Crystal & Symmetry & Case & Functional & Remark & Result & experiment \\
\hline
In$_8$Pb$_2$Sn & R-3m, rhombohedral & - & r²SCAN & - & average volume per atom 27.5 Å³ per atom & - \\
ordered Na$_{0.25}$Li$_{2.75}$P & Pm-3m, cubic & - & r2SCAN+rVV10 & - & density ρ 1.72 g/cc; energy above the convex hull of competing phases 37 meV atom⁻¹; cohesive energy 2.80 eV per atom & - \\
Li$_2$Ti$_3$Pd$_2$AuIn$_2$Al & I-4m2, tetragonal & - & r²SCAN & - & bulk modulus 119 GPa & - \\
Sc$_3$Zr$_4$Tc$_{16}$Zn & P3m1, trigonal & - & r²SCAN & - & shear modulus 40 GPa; elastic modulus 112 GPa & - \\
ZrNbN & P4/mmm, tetragonal & - & r²SCAN & - & bulk modulus 222 GPa & - \\
AlTi$_3$Si$_3$O$_{12}$N & R3, rhombohedral & (10-11) facet & r²SCAN & - & γ$_{surf}$ 1.59 J m⁻² & - \\
Ca2MgTe3 & P2/m & - & ensemble Monte Carlo (on r2SCAN's valleys corrected by HSE06) & - & electron mobility parallel to the electric field (Monte Carlo) 98 cm2/V·s; electron ⟨E⟩ at 100 kV/cm 0.091 eV; electron v$_{avg}$ from x = 0 to 50 nm under an applied field of 100 kV/cm 0.74 10⁷ cm/s; electron drift velocity v$_d$ at E = 100 kV/cm 0.79 10⁷ cm/s & - \\
bismuth silicon oxide (Bi$_{12}$SiO$_{20}$) & I-4, tetragonal & - & HSE06 & - & calculated band-gap energy 3.54 eV & Bi12SiO20 (I23): band gap = 3.25 eV (300 K, photocurrent excitation) \\
PtTe & P63/mmc & - & r2SCAN+rVV10 & - & magnetic moment per atom 0.00 μB/atom & - \\
Li$_2$Pd$_2$H$_3$ & Cmmm, orthorhombic & - & a learned potential, on a structure that the potential relaxed and DFT didn't & - & mean atomic volume of the structure optimised with a machine-learned potential and not with DFT 8.46 Å³ per atom; energy of formation ΔE$_f$ from a machine-learned interatomic potential at the geometry optimized with that potential rather than DFT -0.350 eV per atom; MLIP energy above competing phases (MLIP-relaxed structure, no DFT relaxation) 20 meV atom⁻¹ & - \\
MnP-type tungsten phosphide & Pnma, orthorhombic & - & r²SCAN & - & bulk modulus 230 GPa & - \\
ordered In$_{0.75}$Ga$_{0.25}$Bi & P-43m, cubic & - & r2SCAN, from the optical spectrum & - & Drude plasma frequency 3.41 eV & - \\
Zn$_2$CrTa$_2$O$_8$ & P-1, triclinic & - & Boltzmann equation in r2SCAN+U & without scattering by spins & lattice thermal conductivity anisotropy κ$_{max}$/κ$_{min}$ at 300 K (r2SCAN+U) 1.9; lattice thermal conductivity κ$_l$ along the lowest-conductivity direction, calculated with r²SCAN+U at 300 K 2.56 W/m-K; κ$_l$,avg (300 K, phonon BTE, r2SCAN+U) 3.69 W/m-K & - \\
delafossite CuRhO$_2$ & - & temperature: 600, bands: hse06, carriers: holes, doping: 21 & r2SCAN's bands fitted to HSE06's (with spin-orbit coupling) & - & E$_g$ used (HSE06+SOC) 2.26 eV & - \\
Sc$_3$O$_4$ & Pm-3m, cubic & - & r²SCAN & - & shear modulus 122 GPa; elastic modulus 303 GPa & - \\
ordered Mg$_{0.8}$Hg$_{0.2}$S & R3m, rhombohedral & (11-26) facet & r²SCAN & may be polar & γ$_{surf}$ 0.76 J m⁻² & - \\